Computed values

r²SCAN + spin-orbit coupling predicts that Pd3Bi2Se2 (C2/m) (r2SCAN structure, axes c < b < a) has a ρλ (constant λ, from direction-averaged σ) of 29.6 ×10⁻¹⁶ Ω m².

r2SCAN meta-GGA gives elemental silicon (Si) (Fd3̄m) (in compression along [111], other stresses relaxed) a volumetric strain (expansion positive) under 21% compressive strain of -13.3 % and a volumetric strain (expansion positive) under 22% compressive strain of -13.7 %.

DFT (PBEsol) predicts that the Rh_3 cluster on fluorinated α-Al₂O₃(0001) (15.3 bridging F/nm²) (unreacted with the surface) (remark: the same calculation in r2SCAN+rVV10 missed its lab check; the flat form may be barely stable, or a saddle) has an energy of the heaped or upright form less the flat-lying form of -0.09 eV.

ωB97M-V//PBE0-D3(BJ) predicts that the gas-phase reaction Ti(OtBu)4 + NH3 → Ti(NH2)(OtBu)3 + tBuOH (remark: not checked against measurements; the saddle lies below the separated products; the barrier from the reactants' complex may be much higher) has a one-step enthalpic barrier at 298 K, measured from the isolated reactants of 64.3 kJ mol⁻¹, a one-step Gibbs activation energy at 298 K and 1 bar with respect to the free reactants of 117 kJ mol⁻¹, a one-step Gibbs activation energy at 500 K and 1 bar with respect to the free reactants of 152 kJ mol⁻¹ and a one-step Gibbs activation energy at 700 K and 1 bar with respect to the free reactants of 186 kJ mol⁻¹.

transition-state theory on PBE0-D3(BJ) gives the gas-phase reaction SiH3(NEt2) + NH3 → SiH2(NH2)(NEt2) + H2 (remark: not checked against measurements; the barrier from the reactants' complex may be much higher) a log10 k_eff (s⁻¹) per molecule at 100 Pa co-reactant pressure and 200 °C of -12.8, a log10 k_eff (s⁻¹) per molecule at 100 Pa co-reactant pressure and 300 °C of -10.2 and a log10 k_eff (s⁻¹) per molecule at 100 Pa co-reactant pressure and 400 °C of -8.4.

HSE06 on r²SCAN geometries gives an O atom (bonded to 2 Ga and 1 Zn; 3.25 Å from the defect) at an O vacancy holding one H (charge -1; as H on metal; the missing O was bonded to 1 In, 1 Ga and 2 Zn; nearest metals Ga at 1.2 Å, Ga at 1.7 Å, Ga at 2.8 Å, Zn at 3.0 Å and In at 3.3 Å) in a-InGaZnO₄ cooled at a rate of 3 × 10¹² K/s (remark: such values missed their lab check; a learned potential made the glass; it may ionize in a larger cell; metals trap two of the electrons, and in HSE06 such forms are almost never as stable as charge +1) an oxygen-17 quadrupolar coupling C_Q of 5.21 MHz.

RPBE//rev-vdW-DF2 gives transfer of the cyclic CCHCHCHCH ligand from adsorbed Rh(cyclo[CCHCHCHCH])(CO)₂ to the Rh(111) surface, giving Rh(CO)₂* and cyclo[CCHCHCHCH]* (remark: this method puts whole depositions too far uphill; a ligand is bound by another atom than usual) a reaction energy E_rxn, non-interacting separate adsorbates of 0.62 eV.

r²SCAN ΔSCF on r²SCAN+rVV10 geometries gives a C atom (in CH4AlO; bonded to 3 H and Al) of the adsorbed product of the step O-AlMe2* + H2O → O-AlMe(OH)* + CH4 (earlier: AlMe3 monomer binds at O-H and loses Me as CH4) on (101)-oriented α-cristobalite SiO₂ with a single-silanol surface concentration of 4.9 × 10¹⁴ cm⁻² (coverage 0.61 per nm²) (remark: its lab check passed, but had no case like this; the product may have lower forms) an EB(C 1s) (adsorbate-free surface E_vac = 0, calibrated to one experimental line) of 289.11 eV.

r²SCAN + a Boltzmann size-effect model predicts that orthorhombic tungsten monoboride ((011) top surface, current in that plane and perpendicular to [100], single crystal with fully diffuse surfaces) (remark: not checked against measurements; its bulk resistivity comes from a calculation that missed its lab check) has a resistivity of a 5 nm wide square wire at 295 K of 24.8 μΩ-cm, a resistivity of a 10 nm wide square wire at 295 K of 18.4 μΩ-cm and a resistivity of a 20 nm wide square wire at 295 K of 15.2 μΩ-cm.

r²SCAN ΔSCF on r²SCAN+rVV10 geometries predicts that an F atom (bonded to C; one of 3 alike) of intact adsorbed CF3COOH on amorphous HfO₂ surface at a coverage of 6.7 OH per nm² (coverage 0.84 per nm²) (remark: not checked against measurements; one small patch, and a learned potential made the glass; at best metastable, as a reacted form is lower; a bond of the surface opens) has a F 1s XPS chemical shift referenced to the F atom bonded to C in the free CF₃COOH molecule of -2.01 eV, an initial-state term of ΔEB(F 1s) relative to F attached to C in CF₃COOH gas of -0.92 eV and a final-state contribution to the F 1s core-level shift relative to F bonded to C in gas-phase CF₃COOH of -1.09 eV.

B3LYP-D4/C-PCM predicts that the aqueous cleavage of the Si-N bond of Si(NHSiH3)2(OH)-NHSiH3 (a cluster model of silicon nitride) by NH3 (3 further explicit waters, etchant at 1 mol/L, associative path) (remark: this method missed its lab check; ωB97M-V's Si-N barriers are far below those from measured etch rates) has a G(top) − G(bottom) at 25 °C for the two points that set the ωB97M-V barrier of 92.9 kJ mol⁻¹.

rev-vdW-DF2 predicts that the MoSi₂(110) surface step CH₃CH₂CH₂CH₃(a) → CH₃CH₂CH₂CH₂(a) + H(a) (tetragonal phase, Mo/Si-terminated) (remark: not checked against measurements) has a reaction energy E_rxn, non-interacting separate adsorbates of 0.29 eV.